Calculated properties

Crystal, Case, Theory, Remark, Result
Cp adsorbed on Mo(111), -, r2SCAN+rVV10//rev-vdW-DF2, the same calculation in rev-vdW-DF2 missed its lab check, formation energy relative to CH4(g) and H2(g) 4.16 eV
RhO/Rh(211), -, r2SCAN+rVV10//rev-vdW-DF2, the same calculation in rev-vdW-DF2 missed its lab check; the slab's lower magnetic state isn't used, "ΔEf (vs. Rh(s), H2O(g), H2(g)) 0.29 eV"
Ir(cyclo[C(CH2)CHCHCHCH])(cod) adsorbed on Ir(211), "cod: 1,5-cyclooctadiene", r2SCAN+rVV10//rev-vdW-DF2, the same calculation in rev-vdW-DF2 missed its lab check, "ΔEf (vs. Ir(s), CH4(g), H2(g)) 11.22 eV"
CH3C(C)CCH2/Ru(0001), -, rev-vdW-DF2, this method missed its lab check, formation energy relative to CH4(g) and H2(g) 3.71 eV